a single Mo adatom on Al(111) under 3% of biaxial tension by transition-state theory on PBEsol with r²SCAN+rVV10's prefactor (remark: not checked against measurements; functionals disagree on its spin) => hop frequency per pathway in the easiest direction at 25 °C 26 s⁻¹, hop frequency per pathway in the easiest direction at 100 °C 5400 s⁻¹, hop frequency per pathway in the easiest direction at 250 °C 2.4e+06 s⁻¹, hop frequency per pathway in the easiest direction at 400 °C 7.2e+07 s⁻¹
a single Zn adatom on bare InAs(110) by transition-state theory on r²SCAN+rVV10 (remark: this method missed its lab check on barriers) => hop frequency per pathway in the easiest direction at 25 °C 20000 s⁻¹, hop frequency per pathway in the easiest direction at 100 °C 900000 s⁻¹, hop frequency per pathway in the easiest direction at 250 °C 6.9e+07 s⁻¹, hop frequency per pathway in the easiest direction at 400 °C 7.7e+08 s⁻¹
a single Os adatom on Rh(100) by transition-state theory on PBEsol with r²SCAN+rVV10's prefactor (remark: the same calculation in r2SCAN+rVV10 missed its lab check on barriers) => hop frequency per pathway in the easiest direction at 25 °C 4.1e-13 s⁻¹, hop frequency per pathway in the easiest direction at 100 °C 3.9e-08 s⁻¹, hop frequency per pathway in the easiest direction at 250 °C 0.019 s⁻¹, hop frequency per pathway in the easiest direction at 400 °C 27 s⁻¹
single Ta atom adsorbed on monolayer 1T-HfS2 by transition-state theory on PBEsol with r²SCAN+rVV10's prefactor (remark: the same calculation in r2SCAN+rVV10 missed its lab check on barriers) => hop frequency per pathway in the easiest direction at 25 °C 2.2e-05 s⁻¹, hop frequency per pathway in the easiest direction at 100 °C 0.064 s⁻¹, hop frequency per pathway in the easiest direction at 250 °C 580 s⁻¹, hop frequency per pathway in the easiest direction at 400 °C 90000 s⁻¹
a single Pd adatom on bare monoclinic HfO2(-111) by transition-state theory on PBEsol with r²SCAN+rVV10's prefactor (remark: the same calculation in r2SCAN+rVV10 missed its lab check on barriers) => hop frequency per pathway in the easiest direction at 25 °C 42 s⁻¹, hop frequency per pathway in the easiest direction at 100 °C 6600 s⁻¹, hop frequency per pathway in the easiest direction at 250 °C 2.1e+06 s⁻¹, hop frequency per pathway in the easiest direction at 400 °C 5.2e+07 s⁻¹
Y/RuAl(110) (single adatom, bare surface) by transition-state theory on r²SCAN+rVV10 with rev-vdW-DF2's prefactor (remark: this method missed its lab check on barriers; the program warned about an electronic state; the slab's magnetism may be an artefact) => hop frequency per pathway in the easiest direction at 25 °C 24000 s⁻¹, hop frequency per pathway in the easiest direction at 100 °C 1.1e+06 s⁻¹, hop frequency per pathway in the easiest direction at 250 °C 8.2e+07 s⁻¹, hop frequency per pathway in the easiest direction at 400 °C 9.1e+08 s⁻¹
individual titanium atom adsorbed on the (110) surface of tantalum under an equibiaxial compressive strain of 1.5% by transition-state theory on PBEsol with r²SCAN+rVV10's prefactor (remark: not checked against measurements; functionals disagree on its spin) => hop frequency per pathway in the easiest direction at 25 °C 1e+08 s⁻¹, hop frequency per pathway in the easiest direction at 100 °C 7.6e+08 s⁻¹, hop frequency per pathway in the easiest direction at 250 °C 7.2e+09 s⁻¹, hop frequency per pathway in the easiest direction at 400 °C 2.5e+10 s⁻¹
Pb adatom on Cu(110) by transition-state theory on PBEsol with r²SCAN+rVV10's prefactor (remark: the same calculation in r2SCAN+rVV10 missed its lab check on barriers) => hop frequency per pathway in the easiest direction at 25 °C 2.8e+08 s⁻¹, hop frequency per pathway in the easiest direction at 100 °C 1.5e+09 s⁻¹, hop frequency per pathway in the easiest direction at 250 °C 9.8e+09 s⁻¹, hop frequency per pathway in the easiest direction at 400 °C 2.8e+10 s⁻¹
Si/MgO(100) (single adatom, bare surface) by transition-state theory on rev-vdW-DF2 with r²SCAN+rVV10's prefactor (remark: the same calculation in r2SCAN+rVV10 missed its lab check on barriers; assumes that the spin changes freely along the path) => hop frequency per pathway in the easiest direction at 25 °C 0.36 s⁻¹, hop frequency per pathway in the easiest direction at 100 °C 130 s⁻¹, hop frequency per pathway in the easiest direction at 250 °C 110000 s⁻¹, hop frequency per pathway in the easiest direction at 400 °C 4.6e+06 s⁻¹
Re adatom on Fe(100) by transition-state theory on r²SCAN+rVV10 with RPBE's prefactor (remark: this method missed its lab check on barriers) => hop frequency per pathway in the easiest direction at 25 °C 1.5e-05 s⁻¹, hop frequency per pathway in the easiest direction at 100 °C 0.041 s⁻¹, hop frequency per pathway in the easiest direction at 250 °C 320 s⁻¹, hop frequency per pathway in the easiest direction at 400 °C 47000 s⁻¹
Cr adatom on Ag(100) by transition-state theory on RPBE with r²SCAN+rVV10's prefactor (remark: the same calculation in r2SCAN+rVV10 missed its lab check on barriers) => hop frequency per pathway in the easiest direction at 25 °C 130000 s⁻¹, hop frequency per pathway in the easiest direction at 100 °C 4.1e+06 s⁻¹, hop frequency per pathway in the easiest direction at 250 °C 2.1e+08 s⁻¹, hop frequency per pathway in the easiest direction at 400 °C 1.8e+09 s⁻¹
a single Ta adatom on Co(0001) under 1.5% of biaxial compression by transition-state theory on r²SCAN+rVV10 with RPBE's prefactor (remark: not checked against measurements) => hop frequency per pathway in the easiest direction at 25 °C 6.9e+08 s⁻¹, hop frequency per pathway in the easiest direction at 100 °C 3.4e+09 s⁻¹, hop frequency per pathway in the easiest direction at 250 °C 2.1e+10 s⁻¹, hop frequency per pathway in the easiest direction at 400 °C 5.9e+10 s⁻¹